Simulation summary

Formula & Symmetry & System & Functional & Result & experimental value \\
\hline
Sr2PdO3 & Immm & (100) surface, 3.6 Å film & PBE & ionization energy 1.65 eV & - \\
altaite (PbTe) & - & (0 0 1) slab, 9.7 Å film & HSE06 & electron affinity 3.53 eV & PbTe (Fm-3m): electron affinity = 4.7 eV \\